First-principles data

crystal  system  method  lattice parameter along the a axis [Å]  mean nearest-neighbor separation [Å]  out-of-plane distance between the outermost atoms [Å]
Ru  (0001) film, about 8 Å thick  PBEsol  2.691  2.567  6.219